DFT-r2SCAN gives an In atom (neighbours O at 2.01, 2.07, 2.14, 2.16 and 2.36 Å; nearest metal Ga at 3.29 Å; 4.99 Å from the defect) at an O vacancy (charge +1; the missing O was bonded to 1 In and 2 Ga; nearest metals Ga at 1.9 Å, In at 2.2 Å, Ga at 2.6 Å, Zn at 3.2 Å and Zn at 3.3 Å) in InGaZnO4 (amorphous, low density, 4.75 g/cm³) (remark: not checked against measurements; a learned potential made the glass; this method's Ga and In couplings were 30 to 70% too small in two measured radicals; the isotropic part lacks core polarization; this form is never the stable one in HSE06) an isotropic ¹¹⁵In hyperfine coupling of 169 MHz, a principal ¹¹⁵In hyperfine value (smallest in size) of 165 MHz, a principal ¹¹⁵In hyperfine value (middle in size) of 166 MHz and a principal ¹¹⁵In hyperfine value (largest in size) of 177 MHz.